Calculated properties

DFT-r2SCAN gives ZrInSn in Cmcm, No. 63 a computed VBM–CBM gap of 0.00 eV. DFT-r2SCAN gives Fe₃Ir₈ in C2/m, No. 12 a volume per atom of 13.7 A^3/atom. DFT-r2SCAN predicts that a (110) slab of Ca₅V₃O₁₂ in Pnma, No. 62 (remark: perhaps lowered by a distortion) has a γ_surf of 0.76 J/m2. r2SCAN+DMFT at 600 K with a fixed double counting gives TiNi in I4/mmm a spectral weight on magnetic ions normalised to the total at the poorer edge of the DMFT energy gap, assigned 0 if there is no gap or a broad band sets it of 0.00 %. DFT-r2SCAN predicts that a (100) slab of Mn₇Fe in Fm3̄m, No. 225 has a γ_surf of 1.95 J/m2. r2SCAN+U+rVV10 predicts that AgTiF6 in P-1 has a net magnetic moment μ of 0.00 μ_B/atom. the RPA on formation and cohesion (on r2SCAN's orbitals) predicts that Ir₃Zn₂Si in Cmmm, No. 65 has a RPA cohesive energy of 5.17 eV per atom and an energy of formation from the elements within the RPA of -0.43 eV per atom. DFT-r2SCAN predicts that Cs₂SiO₂(OH)₂ in C2/c, No. 15 has a computed VBM–CBM gap of 4.57 eV.